DFT results

DFT (PBEsol) gives InAl2PAs2 [#156] a lowest optical phonon at the zone centre (negative if imaginary) of 46.97 cm⁻¹, a mean lattice thermal conductivity at 300 K of 17.64 W/(m K), a lattice thermal conductivity across the c axis at 300 K of 20.57 W/(m K), a lattice thermal conductivity along the c axis at 300 K of 11.78 W/(m K) and a mean lattice thermal conductivity at 300 K with a single isotope of each element of 17.66 W/(m K).

evGW0@r²SCAN predicts that ordered Sc0.5Al0.5N [#115] ((001) in-plane biaxial strain of +2%, no out-of-plane cell relaxation) has a theoretical band gap of 3.5 eV.

DFT (PBEsol) predicts that KMgAgTe2 [I-4m2] has a long-wavelength refractive index (mean over directions) of 2.553.

DFT (PBEsol) gives LaTe2 [P21/c] a lowest optical phonon at the zone centre (negative if imaginary) of 22.67 cm⁻¹.

DFT-LDA gives Rb2CaCl2I2 [#139] ((001) in-plane biaxial strain of +2%, no out-of-plane cell relaxation) an energy relative to the unstrained cell of 5.141 meV/atom and a mean in-plane stress, positive in tension of 1.110 GPa.

HSE03+SOC gives LiSr2CuO4 [#123] a theoretical band gap of 1.6 eV.

MACE-MPA-0 (machine-learned potential) predicts that BaCuGe3 [I4mm] has an elastic constant C44 of 27.34 GPa, a Poisson's ratio (Hill average) of 0.314, a longitudinal speed of sound in a polycrystal of 3.717 km/s, a transverse speed of sound in a polycrystal of 1.935 km/s and an elastic Debye temperature of 229.9 K.

MGGAC predicts that BeHg2Zn2Te5 [R3m] has a hole mass (harmonic mean over directions) of 0.299 m_e.

r2SCAN meta-GGA gives W3RuN4 [#156] a density of states within about 0.2 eV of the Fermi level of 0.591 states/eV per atom.

DFT (PBEsol) gives Hg2AgAlTe4 [#121] (remark: without LO-TO splitting) a top optical phonon of 293 cm-1.

GW (G₀W₀@PBEsol) predicts that SrMoO4 (strontium molybdate) [#63] has a theoretical smallest direct gap of 6.425 eV.

r²SCAN+rVV10 gives LaScIn2O6 [#148] (uniaxially strained by +1.6% along [11-20]) a volume of 15 Å³/atom.

HSE12s predicts that CsCl-type CoSi [Pm-3m] (+1% uniaxial strain along [001], other dimensions held) has a density of states within about 0.2 eV of the Fermi level of 0.124 states/eV per atom, a spin polarisation near the Fermi level of 35.75 %, a largest spin moment on one atom of 1.203 μB, an energy relative to the unstrained cell of 0.931 meV/atom and a uniaxial stress, positive in tension of 2.703 GPa.

DFT-LDA gives YVS4 [I41/amd] a theoretical smallest direct gap of 0.511 eV.

HSE06 hybrid DFT predicts that zinc-blende ZnS [F-43m] has a theoretical band gap of 3.4 eV. In experiments on ZnS (F-43m), the band gap is 3.6 eV (sphalerite).

r2SCAN meta-GGA gives ScZrTi2P2 [#107] a lowest optical phonon at the zone centre (negative if imaginary) of 169.1 cm⁻¹.

r²SCAN+SOC predicts that Hf3CN2 [#71] (in the unit cell of Hf3BN2) has a density of states within about 0.2 eV of the Fermi level of 0.256 states/eV per atom.

rVV10 predicts that Bi3S3O2 [#139] (remark: without LO-TO splitting) has a top optical phonon of 489 cm-1.

HSE12s+SOC gives AlSc2Zr [P4/mmm] (on the lattice of MgSc2Zr) a theoretical band gap of 0.0 eV.

MGGAC gives KLuSe2 [#164] ((10-10) in-plane biaxial strain of +2%, no out-of-plane cell relaxation) a theoretical band gap of 2.9 eV.

r2SCAN meta-GGA gives CsLaHgBr6 [#149] (external pressure of 1 GPa) (remark: without LO-TO splitting) a top optical phonon of 171 cm-1.

DFT (PBEsol) predicts that VMoP2 [Pmm2] (1 + 1 superlattice) has a phonon-limited resistivity at 300 K of 16 μΩ cm.

HSE06 hybrid DFT predicts that Ti2Pt2GeSi [#160] has a theoretical band gap of 1.7 eV.

DFT (PBEsol) predicts that CoPd3 [#123] (-1% isotropic strain within the (001) plane) has a lowest optical phonon at the zone centre (negative if imaginary) of 113.2 cm⁻¹.

PET-OMAD-S (machine-learned potential) gives HfTi2Al4 [I4/mmm] (remark: without LO-TO splitting) a top optical phonon of 401 cm-1.

DFT (PBEsol) gives SrLaCo2N2 [P-4m2] (remark: without LO-TO splitting) a top optical phonon of 799 cm-1.

mTASK predicts that CsAuZnTe2 [#67] has a mean electron mass of 0.34 m_e.

DFT (PBEsol) gives HgPb3Se3Te [R3m] (at 6 GPa) a volume of 24 Å³/atom.

HSE06 hybrid DFT gives NaRa2O6Cl [#225] (remark: doubtful) a hole mass (harmonic mean over directions) of 3.396 m_e.

r2SCAN meta-GGA predicts that CaVO2H [#123] (remark: not the ground state; doubtful) has a density of states within about 0.2 eV of the Fermi level of 0.391 states/eV per atom.

r2SCAN meta-GGA predicts that ordered Mo1.5W0.5N [#25] (uniaxially strained by +2% along [001]) (remark: without LO-TO splitting) has a top optical phonon of 561 cm-1.

HSE06 hybrid DFT gives LaScCu2O2Te2 [#99] a theoretical band gap of 1.1 eV.